First-principles data

MgPb2SnTe4 (space group C2/m), at 3 GPa
functional: optB88-vdW
average volume per atom: 31.0 Å³/atom

AuAlS2 (gold aluminum sulfide) (space group C2/c, no. 15), +1.5% biaxial strain in the (001) plane
functional: DFT (PBEsol)
average volume per atom: 18.8 Å³/atom

intermetallic MnGaAl2 (space group I4/mmm, no. 139)
functional: DFT (r2SCAN)
average volume per atom: 14.3 Å³/atom

intermetallic IrRhAl4 (space group C2/m, no. 12)
functional: hybrid DFT (HSE06)
average volume per atom: 13.9 Å³/atom